PBEsol predicts that Ru2CoAl3 [Cmmm, orthorhombic] has a lattice parameter a of 4.132 Å, a lattice parameter b of 12.38 Å, a cell parameter along the c axis of 2.961 Å, a crystallographic density Dx of 7.498 g/cm³, a mean NN distance of 2.513 Å and a minimum nearest-neighbour distance of 2.512 Å.
PBEsol gives a Sn substitutional on Zn (Sn_Zn) (site 1 of 6) in ordered Mg0.25Zn0.75O [P3m1, trigonal] (doped with 16.7% tin) a lattice parameter a of 3.272 Å, a cell parameter along the c axis of 21.61 Å, a doped-site bond distance d_avg, averaged over the 4 nearest neighbours of 2.310 Å and a lattice volume change on a per-atom basis of 5.556 %.
r2SCAN+D3(BJ) predicts that TiSn2S3Se3 [R3] has a lattice parameter a of 6.399 Å, a cell parameter along the c axis of 18.04 Å, a crystallographic density Dx of 4.815 g/cm³, a mean NN distance of 2.527 Å and a mean spacing of neighbouring layers of 6.014 Å.
r²SCAN predicts that B5P3As2 [Imm2] has a lattice parameter a of 3.276 Å, a lattice parameter b of 16.39 Å and a cell parameter along the c axis of 4.631 Å.
PBEsol gives trigonal Te a lattice parameter a of 4.297 Å, a cell parameter along the c axis of 5.949 Å, a crystallographic density Dx of 6.683 g/cm³, a mean NN distance of 2.903 Å and a minimum nearest-neighbour distance of 2.903 Å. Measurements on Te (P3121) find a = 4.46, c = 5.93 Å (A8) and a density of 6.24 g/cm³ (hexagonal (trigonal symmetry), 298 K).
PBE gives an Au substitutional on Ni (Au_Ni) in hexagonal MnNiGe (doped with 8.33% gold) a lattice parameter a of 4.110 Å, a cell parameter along the c axis of 5.322 Å, a doped-site bond distance d_avg, averaged over the 11 nearest neighbours of 2.710 Å and a lattice volume change on a per-atom basis of 2.774 %.
PBEsol predicts that zircon-type YVO4 has a lattice parameter a of 7.100 Å, a cell parameter along the c axis of 6.237 Å, a crystallographic density Dx of 4.306 g/cm³, a mean NN distance of 1.802 Å and a minimum nearest-neighbour distance of 1.705 Å. Experimentally, it has a = 7.105, c = 6.29 Å (wakefieldite) and a density of 4.22 g/cm³ (298 K).
PBEsol gives a N substitutional on O (N_O) (site 2 of 3) in ordered Hf0.25Ti0.75O2 [C222, orthorhombic] (site fraction 1/24) a lattice parameter a of 5.407 Å, a lattice parameter b of 9.828 Å, a cell parameter along the c axis of 5.416 Å, a doped-site bond distance d_avg, averaged over the 3 nearest neighbours of 2.049 Å and a lattice volume change on a per-atom basis of 0.285 %.
LDA gives Bi2Sb2STe5 [P1, triclinic] a lattice parameter a of 4.213 Å, a lattice parameter b of 7.313 Å, a cell parameter along the c axis of 10.14 Å, a crystallographic density Dx of 7.286 g/cm³, a mean NN distance of 2.913 Å and a S–neighbour distance averaged over the 3 closest atoms of 2.711 Å.
r²SCAN predicts that ordered Ge0.4Sn0.6 [C2/m, monoclinic] has a lattice parameter a of 7.618 Å, a lattice parameter b of 4.398 Å and a cell parameter along the c axis of 18.15 Å.
r²SCAN predicts that Cs2TiPCl [P-6m2, hexagonal] has a lattice parameter a of 4.298 Å and a cell parameter along the c axis of 11.64 Å.
PBEsol gives rock-salt NaBr [Fm-3m] a lattice parameter a of 5.929 Å. In the lab, it shows a = 5.97 Å.
PBE gives InGa2AlO6 [Cm, monoclinic] a lattice parameter a of 12.74 Å, a lattice parameter b of 3.139 Å and a cell parameter along the c axis of 5.962 Å.
PBEsol gives CSi2 [P-3m1, trigonal] a lattice parameter a of 3.197 Å and a cell parameter along the c axis of 8.642 Å.
PBE gives a 2D sheet of Sc4SSe3Te2 a lattice parameter a of 3.911 Å, a lattice parameter b of 6.775 Å and a thickness d from the bottommost to the topmost atom of 6.664 Å.
PBEsol predicts that Al3P2As [Imm2, orthorhombic] has a lattice parameter a of 3.923 Å, a lattice parameter b of 11.76 Å, a cell parameter along the c axis of 5.540 Å, a crystallographic density Dx of 2.830 g/cm³, a mean NN distance of 2.384 Å and a minimum nearest-neighbour distance of 2.372 Å.